Computed values

amorphous InGaZnO4 with a low mass density of 4.75 g cm⁻³, Zn atom (bonded to 4 O; 2.31 Å from the defect) at an O vacancy holding one H (charge -1; as H on metal; the missing O was bonded to 1 In and 2 Ga; nearest metals Ga at 1.6 Å, Ga at 1.8 Å, In at 2.3 Å, Zn at 3.2 Å and Zn at 3.2 Å) / r2SCAN meta-GGA (remark: not checked against measurements; a learned potential made the glass; metals trap two of the electrons, and in HSE06 such forms are almost never as stable as charge +1; without the cell's charged background, about 0.2 eV higher per unit of positive charge; with the core hole its sign may differ) / Zn 1s BE shift (initial state only) vs. mean Zn BE of the defect-free film: 0.13 eV / Zn 1s binding energy shift in the initial-state approximation, relative to the same atom without the defect: -0.09 eV